Crystal, Space group, Theory, Formation energy from the elements [eV atom⁻¹]
UHBr2, R3m, r2SCAN+rVV10, -1.4